{"compound": "Ni7Fe6Mn", "space_group": "P4/mmm, tetragonal", "method": "SevenNet-l3i5 (machine-learned potential)", "bulk modulus [GPa]": 208}
{"compound": "Ba2SrAl2As4", "space_group": "C2/m", "method": "PBEsol", "bulk modulus [GPa]": 42}
{"compound": "Al2Se2Te", "space_group": "I41md, tetragonal", "method": "PBEsol", "bulk modulus [GPa]": 24}
{"compound": "ZnHg3S4", "space_group": "Cm, monoclinic", "method": "PBEsol", "bulk modulus [GPa]": 64}